PBEsol run on orthorhombic HfO8V2W (No. 47) finished: formation energy = -2.54 eV/atom